Calculated properties

r²SCAN+rVV10 predicts that the zinc-blende GaSb (100) surface (F4̄3m, No. 216) has a γ_surf of 0.88 J/m^2.
r²SCAN+rVV10 predicts that SnICl (Pca21) has a net magnetic moment μ of 0.00 μB per atom.
r²SCAN gives Ag2GeO3 (I4/m) a cell volume per atom of 17.5 A^3/atom.
r²SCAN+rVV10 predicts that Rb₁₅GaBF₄Br₁₅ (R3m, No. 160) has a compression modulus of 16 GPa.